{"formula": "ZrCl4 adsorption on AlN(0001) with F coverage of three quarters relative to the top Al atoms", "case": "coverage 1.00 per nm², intact", "xc": "RPBE-D3//r2SCAN+rVV10", "remark": "not checked against measurements; the slab has an unscreened polarization field; a bond of the surface opens", "adsorbate binding energy Eb (more negative = stronger binding) [eV]": -2.83}
{"formula": "AlCl3/CoAl(110) adsorption system (Al/Co-terminated, 14.3 Al/nm² preadsorbed)", "case": "0.91 nm² cell", "xc": "r2SCAN+rVV10//rev-vdW-DF2", "remark": "the same calculation in rev-vdW-DF2 missed its lab check on clean surfaces; the slab's lower magnetic state isn't used", "adsorption energy ΔE_ads (exothermic negative) [eV]": -2.36}